Calculated properties

Al6Te5Se, ultrathin sheet by PET-MAD-S 1.6 (machine-learned potential) -> alloy formation energy referenced to the corresponding AlTe and AlSe sheets 5.888 meV per atom
Al6TeSe5, sheet by r²SCAN -> alloy formation energy referenced to the corresponding AlTe and AlSe sheets 7.062 meV per atom